Calculated properties

compound, system, theory, remark, result
"dried amorphous SiO2, with strained, exposed Si and 1.4 free OH per nm²", "C atom (in C5H7O2; bonded to O and 2 C; one of 2 alike) of reacted acetylacetone (enol) (split into C5H7O2 (on Si) and H (on O)), coverage 0.69 per nm²", HSE06 ΔSCF on r2SCAN+rVV10 geometries, "its lab check passed, but had no case like this; one small patch, and a learned potential made the glass; the surface is metastable, as it has a lower form; other products may be lower; less sure, as electrons probably drifted into a level that the hole pulls down", "C 1s core-level binding energy (CLBE, from the surface's pre-adsorption vacuum level, aligned to one measured peak) 293.89 eV"
bare Ru(0001) surface, "C atom (bonded to 2 H and C, and to 2 Ru of the surface; one of 2 alike) of intact adsorbed C2H4, adsorbed at an areal density of 0.99/nm²", PBEsol ΔSCF on r2SCAN+rVV10 geometries, -, C 1s core-level binding energy relative to E_F (calibrated against one experimental peak) 284.40 eV